First-principles data

| compound | space group | system | method | remark | result |
|---|---|---|---|---|---|
| NbZn2 | P63/mmc | (11-23) surface | r²SCAN | - | surface energy 2.18 J/m2 |
| Al<sub>2</sub>Ga<sub>3</sub>ZnAs<sub>6</sub> | P-4m2, no. 115 | - | r²SCAN | - | second-highest principal plasma energy divided by the highest 1; solar absorption efficiency of a flat surface 71 %; visible light transmittance of a film 200 nm thick 27 %; plasmonic figure of merit −ε′/ε″ at 555 nm 0.00; reflectance at 555 nm 26 %; reflectance difference between polarizations at 555 nm 3 points |
| Fe<sub>8</sub>MnTa<sub>6</sub>TiSb<sub>8</sub> | F-43m, no. 216 | - | r²SCAN | - | crystal density 10.47 g/cm³; energy relative to the most stable decomposition products 51 meV atom⁻¹; crystal binding energy relative to isolated atoms 4.88 eV/atom; D(E<sub>F</sub>) 0.36 per eV per atom |
| Al<sub>4</sub>Ga<sub>2</sub>Sb<sub>3</sub>As<sub>3</sub> | C2, no. 5 | - | MPB, on r2SCAN+rVV10 with the gap of HSE06 | the shortest wavelength that was tried | minimum wavelength for anomalous GVD in a waveguide 854 nm |